DFT results

With RPBE, we obtain for the (0001) surface of Mg5Rh4Hg2 [R-3m] a chlorine adsorption energy calculated with the RPBE functional of -1.39 eV.
Calculations on Co2RhPt [P4/mmm, no. 123] with r²SCAN yield a mean atomic volume of 13.1 A^3/atom.
Calculations on Sr7CuPd8F48 [P1, no. 1] with r²SCAN (remark: the magnetic order is undecided) yield a net magnetic moment μ of 0.02 Bohr magnetons per atom.
Calculations on Sc7Sb3Te6 [P-31m, no. 162] with r²SCAN+rVV10 yield a mean atomic volume of 27.9 A^3/atom.
Calculations on RbFe12Co14Ga4 [P4/mmm, no. 123] with r²SCAN yield an E_form of -0.17 eV atom⁻¹.
Calculations on AuHg2 [Cmcm, no. 63] with r²SCAN+D4 yield an E_form of 0.06 eV atom⁻¹.
With HSE06, we obtain for Cs16Li16Co7BO32 [P1] (remark: the magnetic order is undecided) a maximum atomic magnetic moment μ_max of 3.04 μ_B, a volume magnetization μ_0M of 0.06 T and a min(E_non-FM) − E_FM of -3 meV per magnetic atom.
Calculations on Ca3In4O9 [C2/m, no. 12] with r²SCAN+rVV10 yield a density of 5.89 g/cm3, an energy relative to the most stable decomposition products of 21 meV/atom and a cohesive energy per atom of 5.11 eV atom⁻¹.